DFT results

Formula  System  Theory  Remark  Result
β-Si3N4(0001) with 6.0 NH2/nm² and 6.0 NH/nm²  band of the antisymmetric Si-C stretch of CH3 bonded to Si (mixed with the rock of CH3 bonded to Si; 2 modes per cell) at the reacting site after the step N-H* + SiMe3Cl → N-SiMe3* + HCl, cell area 1.5 nm²  r2SCAN+rVV10  the product may have lower forms  average length of the stretching bonds 1.873 Å; longitudinal interatomic force constant (Cartesian IFC) of the bond 14.4 eV/Å²
OH-terminated amorphous InGaZnO4 (6.9 OH nm⁻²)  band of the Ga-O stretch of OH bonded to Ga and Hf (one mode per cell) at the reacting site after the step O-H* + HfCl4 → O-HfCl3* + HCl, cell area 1.2 nm²  rev-vdW-DF2  one small patch, and a learned potential made the glass; the product may have lower forms  average length of the stretching bonds 1.935 Å
alpha-cristobalite SiO2 (101) surface carrying 4.9 × 10¹⁴ single silanols/cm²  band of the symmetric Si-C stretch of CH3 bonded to Si (mixed with the symmetric Si-O stretch of O bonded to two Si; one mode per cell) at the reacting site before the step O-SiMe3* + BCl3 → O-BCl2* + SiMe3Cl (earlier: SiMe3(NMe2) binds at O-H and loses NMe2 as HNMe2), cell area 1.6 nm²  rev-vdW-DF2  -  average length of the stretching bonds 1.871 Å
hydroxylated (0001) surface of α-Al2O3 at a bridging OH coverage of 15.3 nm⁻²  band of the O-H stretch of weakly hydrogen-bonded OH bonded to two Al (the higher in wavenumber of 2 such; one mode per cell) at the reacting site before the step O-H* + O-SiMe2(NMe2)* → (O)2SiMe2* + HNMe2 (earlier: SiMe2(NMe2)2 binds at O-H and loses NMe2 as HNMe2), cell area 1.4 nm²  r2SCAN+rVV10  -  average length of the stretching bonds 0.955 Å; longitudinal interatomic force constant (Cartesian IFC) of the bond 51.5 eV/Å²; hydrogen-to-carbon distance in the hydrogen bond 2.26 Å